First-principles data

## Mn2B3 (space group P63/mmc)
HISS results
remark: without LO-TO splitting
top optical phonon: 896 cm⁻¹

## CdZn$_5$S$_5$Se (space group P3m1)
Stillinger-Weber (force field) results
remark: without LO-TO splitting
top optical phonon: 461 cm⁻¹

## SrMoF$_6$ (space group Fm$\bar{3}$m)
PBEsol results
remark: without LO-TO splitting
top optical phonon: 633 cm⁻¹

## Cd$_3$Hg$_3$SSe$_5$ (space group P3m1)
PET-OMat-S+D3(BJ) (machine-learned potential) results
remark: without LO-TO splitting
top optical phonon: 262 cm⁻¹

## Fe2Co2Ga (space group R-3m)
PET-OMat-S (machine-learned potential) results
remark: without LO-TO splitting
top optical phonon: 262 cm⁻¹

## Ge$_2$Si$_5$C$_5$Sn$_2$ (space group R3m)
MACE-MPA-0 (machine-learned potential) results
remark: without LO-TO splitting
top optical phonon: 740 cm⁻¹

## ScZr$_4$TiSi$_4$ (space group P4/m)
PET-OMat-S (machine-learned potential) results
remark: without LO-TO splitting
top optical phonon: 401 cm⁻¹

## SrGeBr$_6$ (space group R$\bar{3}$m)
PET-MAD-S 1.6 (machine-learned potential) results
remark: without LO-TO splitting
top optical phonon: 223 cm⁻¹

## Ta3Cr5 (space group P4/mmm)
MACE-MPA-0 (machine-learned potential) results
remark: without LO-TO splitting
top optical phonon: 262 cm⁻¹

## Fe$_4$Pt$_3$Ni (space group Pmmm)
EAM (force field) results
remark: without LO-TO splitting
top optical phonon: 259 cm⁻¹

## Zr$_5$B$_4$ (space group R$\bar{3}$m)
MACE-MPA-0 (machine-learned potential) results
remark: without LO-TO splitting
top optical phonon: 459 cm⁻¹

## V$_{11}$Cr (space group Cmmm)
PET-OMat-S (machine-learned potential) results
remark: without LO-TO splitting
top optical phonon: 271 cm⁻¹

## gray As (space group R-3m)
r²SCAN+D3(BJ) results
remark: without LO-TO splitting
top optical phonon: 262 cm⁻¹
measured: highest zone-centre phonon 257 cm⁻¹ (A7, A1g mode, approximate, Raman spectroscopy)

## BaSrScFeO6 (space group F-43m)
MACE-MPA-0 (machine-learned potential) results
remark: without LO-TO splitting
top optical phonon: 565 cm⁻¹

## Mn2Fe4PdNi5 (space group Pmm2)
PET-OMat-S (machine-learned potential) results
remark: without LO-TO splitting
top optical phonon: 272 cm⁻¹

## PdCu$_2$Si (space group I$\bar{4}$m2)
PET-OMat-S (machine-learned potential) results
remark: without LO-TO splitting
top optical phonon: 234 cm⁻¹

## SrCaMgH$_6$ (space group P3m1)
PET-MAD-S 1.6 (machine-learned potential) results
remark: without LO-TO splitting
top optical phonon: 1382 cm⁻¹

## Cu4FeSi2S7 (space group C2)
MACE-MPA-0 (machine-learned potential) results
remark: not the ground state; without LO-TO splitting
top optical phonon: 482 cm⁻¹

## Ti$_2$TaRu (space group Ama2)
SevenNet-0 (machine-learned potential) results
remark: without LO-TO splitting
top optical phonon: 171 cm⁻¹

## Pd6Au5In (space group P2/m)
MACE-MPA-0 (machine-learned potential) results
remark: without LO-TO splitting
top optical phonon: 166 cm⁻¹

## WRhCoCu (space group F$\bar{4}$3m)
MACE-MPA-0 (machine-learned potential) results
remark: without LO-TO splitting
top optical phonon: 196 cm⁻¹

## Pt$_5$Cu$_2$Al$_7$ (space group Cmmm)
PET-OMat-S (machine-learned potential) results
remark: without LO-TO splitting
top optical phonon: 319 cm⁻¹

## Sc4ZrSe (space group C2/c)
MACE-MPA-0 (machine-learned potential) results
remark: without LO-TO splitting
top optical phonon: 277 cm⁻¹

## TaNbNi$_4$ (space group P$\bar{3}$m1)
PET-OMat-S (machine-learned potential) results
remark: without LO-TO splitting
top optical phonon: 380 cm⁻¹

## Nb$_2$Hf$_2$C$_3$ (space group R3m)
MACE-MPA-0 (machine-learned potential) results
remark: without LO-TO splitting
top optical phonon: 625 cm⁻¹

## Cd4Sb2Te (space group I4/mmm)
PET-OMAD-S (machine-learned potential) results
remark: without LO-TO splitting
top optical phonon: 197 cm⁻¹

## In$_2$Al$_3$PAs$_4$ (space group Imm2)
MACE-MPA-0+D3(BJ) (machine-learned potential) results
remark: without LO-TO splitting
top optical phonon: 401 cm⁻¹

## Mn5Ir (space group Amm2)
SevenNet-0 (machine-learned potential) results
remark: doubtful: it relaxed to a cell whose proportions differ from the given one's by over 8%; without LO-TO splitting
top optical phonon: 302 cm⁻¹

## HfZr7C4As (space group R3m)
PBEsol results
remark: without LO-TO splitting
top optical phonon: 609 cm⁻¹

## AlB$_4$NP$_4$ (space group R3m)
MACE-MPA-0 (machine-learned potential) results
remark: without LO-TO splitting
top optical phonon: 796 cm⁻¹

## Pb$_2$Mg$_2$SSe$_3$ (space group P4mm)
PBEsol results
remark: without LO-TO splitting
top optical phonon: 269 cm⁻¹

## Ge$_2$Mg$_2$STe$_3$ (space group P4/mmm)
SevenNet-0 (machine-learned potential) results
remark: without LO-TO splitting
top optical phonon: 244 cm⁻¹